## diffusive transport of sulfur along the Σ3[1-10](111) symmetric tilt GB in rhodium (fcc)
RPBE results
remark: the same calculation in r2SCAN missed its lab check
energy of the substitutional S above the most stable state of S there: 0.00 eV
energy of the pair of substitutional S and a vacancy on Rh sites above the most stable state of S there: 0.93 eV
energy of the S interstitial or interstitialcy above the most stable state of S there: 0.80 eV

## S diffusion along the Σ5 (001) twist grain boundary in fcc Ir
GGA-PBEsol results
remark: the same calculation in r2SCAN missed its lab check
energy of the substitutional S above the most stable state of S there: 0.00 eV
energy of the pair of substitutional S and a vacancy on Ir sites above the most stable state of S there: 0.71 eV
energy of the S interstitial or interstitialcy above the most stable state of S there: 1.09 eV

## S diffusion along the coincidence-site-lattice interface between Ru(0001) and N-terminated TiN(111), commensurate 16:13 interface supercell, rotated 13.9°, TiN strained 0.3%/0.3%
GGA-PBEsol results
remark: the same calculation in r2SCAN missed its lab check; an idealized interface
energy of the substitutional S above the most stable state of S there: 0.00 eV
energy of the pair of substitutional S and a vacancy on Ru sites above the most stable state of S there: 0.93 eV